Computed values

crystal; symmetry; system; theory; remark; formation energy per atom [eV atom⁻¹]
Mg4ScSe5; I4/mmm; -; r2SCAN+SOC; doubtful: it includes the strain energy of another functional's geometry; -1.5
Cu2Te3Ti; P21/m; -; SevenNet-0 (machine-learned potential); doubtful: it includes the strain energy of another functional's geometry; -0.5
TaMoW2B2; Cmmm; -; r2SCAN; -; -0.4
GeNiTa2; P21/m; -; PET-OMat-S (machine-learned potential); -; -0.3
Ca3O8Sn2Sr; Amm2; -; SevenNet-l3i5 (machine-learned potential); -; -2.3
LaN2; C2/c; -; r2SCAN; -; -1.0
Co8NbZr3; R3m; -; PET-OMat-S (machine-learned potential); -; -0.3
WMo2ReSe8; Pm; sheet, 1 layer; rev-vdW-DF2; doubtful: it includes the strain energy of another functional's geometry; -0.4
AuPd2Y2; P4/mbm; -; PBEsol; -; -0.9
O5RuSr3; Immm; -; SevenNet-0 (machine-learned potential); -; -2.2
Mg4ZnSn3; P4/mmm; -; rev-vdW-DF2; doubtful: it includes the strain energy of another functional's geometry; 0.0
Ag5Mg4Zr; P4/mmm; -; AM05; doubtful: it includes the strain energy of another functional's geometry; -0.2